Calculated properties

Crystal  Case  Method  Remark  Result
β-Si3N4(0001) with 6.0 Cl and 6.0 NH per nm²  etch step (*N)2(*NH)SiCl + HF(g) + H2O(g) → (*N)2(*NH)SiF + HCl(g) + H2O(g) (HF replacing Cl, with H2O as the proton's relay), 1.50 nm² cell  r²SCAN+rVV10  one edge is a state of the slab's back  highest occupied level of the slab (before the step, relative to vacuum) -6.42 eV; lowest unoccupied level of the slab (before the step, relative to vacuum) -1.85 eV; highest occupied level of the slab (after the step, with any gaseous product gone, relative to vacuum) -6.41 eV
otherwise H-covered diamond(110)  reaction C2H2(g) → C2H2* (addition to dangling bonds; one C atom bonds to the bare site) at a bare C atom, a neighbouring C bears H, 1.07 nm² cell  r²SCAN+rVV10  its k-points omit Γ, so the gap may be too wide  highest occupied level of the slab (before the step, relative to vacuum) -3.57 eV; lowest unoccupied level of the slab (before the step, relative to vacuum) -1.25 eV
(101) face of α-cristobalite (SiO₂) bearing 4.9 single silanols (≡Si–OH) per square nanometre  reaction Ge-O-H* + SiMe3(NMe2) → Ge-O-SiMe3* + HNMe2 (next cycle's ligand exchange; following O-H* + GeCl4 → O-GeCl3* + HCl and then O-GeCl3* + H2O → O-GeCl2(OH)* + HCl and then O-GeCl2(OH)* + H2O → O-GeCl(OH)2* + HCl and then O-GeCl(OH)2* + H2O → O-Ge(OH)3* + HCl; the grafted Ge is bonded to one O of the surface), cell area 1.63 nm²  r²SCAN+rVV10  -  highest occupied level of the slab (after the step, with any gaseous product gone, relative to vacuum) -7.35 eV; lowest unoccupied level of the slab (after the step, with any gaseous product gone, relative to vacuum) -1.79 eV; change in the cell's outward dipole (after the step, with any gaseous product gone, from the surface before the step) -0.14 e Å
non-crystalline Si₂N₂O with functional groups at areal densities of 1.7 nm⁻² (NH₂), 3.4 nm⁻² (OH) and 3.4 nm⁻² (NH)  etch step (*O)2Si(OH)2 + H2O(g) + H2O(g) → (*O)Si(OH)3 + *OH + H2O(g) (H2O breaking the Si-O back bond, with a second H2O as the proton's relay; once the site has reacted with 1 H2O), reaction site: Si, initial bonds to O: 1.61, 1.62, 1.64 and 1.65 Å, bond broken: 1.65 Å, cell area: 1.18 nm²  r²SCAN+rVV10  its edge-sharing tetrahedra may be unusually reactive; one patch of a glass that a learned potential made; one site of one small amorphous model; the reference surface relaxed to a lower form; the surface is metastable, as it has a lower form  highest occupied level of the slab (after the step, with any gaseous product gone, relative to vacuum) -5.73 eV; lowest unoccupied level of the slab (after the step, with any gaseous product gone, relative to vacuum) -1.23 eV; change in the cell's outward dipole (after the step, with any gaseous product gone, from the surface before the step) 0.14 e Å
chlorinated α-Al₂O₃(0001) (5.1 nm⁻² terminal Cl, 5.1 nm⁻² bridging OH)  reaction O-H* + TiCl4 → O-TiCl3* + HCl (first ligand exchange), cell area 1.37 nm²  r²SCAN+rVV10  -  highest occupied level of the slab (before the step, relative to vacuum) -8.76 eV; lowest unoccupied level of the slab (before the step, relative to vacuum) -2.81 eV; highest occupied level of the slab (after the step, with any gaseous product gone, relative to vacuum) -8.07 eV; lowest unoccupied level of the slab (after the step, with any gaseous product gone, relative to vacuum) -5.77 eV
H-terminated Si(110) (one H per surface Si atom)  etch step H2O2(g) → H2O (near the surface, with no covalent bond to it) + O (on the site's own Si and its neighbour H), with the surface's Si-H parted (the first reaction of H2O2 near the Si-Si back bond of (*Si)(*SiH)2SiH), cell area 1.25 nm²  r²SCAN+rVV10  its k-points omit Γ, so the gap may be too wide  highest occupied level of the slab (before the step, relative to vacuum) -5.31 eV; lowest unoccupied level of the slab (before the step, relative to vacuum) -3.23 eV
clean (110) AlAs  reaction H2Se(g) → SeH* + H* (dissociative adsorption; SeH goes to the Al atom and H to the As atom) at two bonded surface atoms (bare Al and bare As), cell area 1.36 nm²  r²SCAN+rVV10  its k-points omit Γ, so the gap may be too wide  highest occupied level of the slab (before the step, relative to vacuum) -5.81 eV; lowest unoccupied level of the slab (before the step, relative to vacuum) -3.96 eV